Formula & Symmetry & System & lab value & Functional & Remark & Result \\
\hline
Cd4Ge2Te7Zn & P3m1 & - & - & DFT (r2SCAN) & - & volume 32.0 Å³/atom \\
Br3ClMgNaRb & Pmc21 & temperature: 300 & - & Boltzmann equation in PET-MAD, on a structure that the potential relaxed and DFT didn't & - & mean lattice thermal conductivity at 300 K by the Boltzmann equation in a learned potential 0.67 W/(m K); lattice thermal conductivity in its best direction at 300 K by the Boltzmann equation in a learned potential 1.08 W/(m K); lattice thermal conductivity in its worst direction at 300 K by the Boltzmann equation in a learned potential 0.46 W/(m K); ratio of the best direction's lattice thermal conductivity to the worst's at 300 K by the Boltzmann equation in a learned potential 2.38; mean lattice thermal conductivity with one isotope of each element at 300 K by the Boltzmann equation in a learned potential 0.67 W/(m K); mean width of the phonons, as a share of their frequency, at 300 K by the Boltzmann equation in a learned potential 6.60 % \\
monoclinic InS2Tl & - & - & - & r2SCAN+rVV10 & - & bulk modulus 25 GPa \\
MoO2 & Fm-3m & - & - & r2SCAN+U & - & bulk modulus 289 GPa \\
Ga2O5Pb & Cmcm & wavelength: 355, thickness: 2000, diameter: 80, bias: 5, gap: HSE06, bands: semilocal & - & HSE06, with r2SCAN's spin-orbit correction & - & computed band gap in the photodiode 2.36 eV \\
FePd3 & P63/mmc & - & - & DFT (r2SCAN) & - & volume 14.4 Å³/atom \\
Ga2GeN4Zn & I-42m & temperature: 300, grain: 20 & - & DFT (r2SCAN) & - & lattice thermal conductivity along c at 300 K by the Boltzmann equation in r2SCAN 91.99 W/(m K) \\
O4SnZr & Pmn21 & - & - & DFT (r2SCAN) & - & volume 12.5 Å³/atom \\
Cs7Li4O16Ta4Tl & P1 & - & - & r2SCANh & - & static dielectric constant 9.7 \\
Hf2O & P-31m & - & - & phonons alone in r2SCAN, at 300 K & - & mean free path of electrons at 300 K in r2SCAN 9.3 nm \\
Te4TlY & P4/nbm & - & - & r2SCAN+rVV10 & or more & hole mass in the heaviest direction 50 mₑ \\
As2O2S & P1 & gap: own, wavelength: 193, period: 100, width: 30, height: 150 & - & Meep, on r2SCAN+rVV10 & - & wire-grid extinction ratio at 193 nm 35.3 dB; wire-grid transmittance at 193 nm 28 % \\
γ-Fe2SiO4 & Fd-3m & - & density 4.849 g/cm³ (γ (spinel), 296 K, X-ray diffraction) & r2SCAN+U & - & density 4.82 g/cm³; energy above competing phases 16 meV/atom \\
Al2O6W & P42/mnm & - & - & r2SCAN+U & - & density 6.40 g/cm³; energy above competing phases 4 meV/atom \\
Be2SiO4 & I-42d & - & Be2SiO4 (phenakite, R-3): bulk modulus 201 GPa (high-pressure diffraction) & DFT (r2SCAN) & - & bulk modulus 205 GPa \\
CdP3YZn2 & Cmc21 & - & - & r2SCAN+rVV10 & - & magnetic moment 0.00 μB/atom \\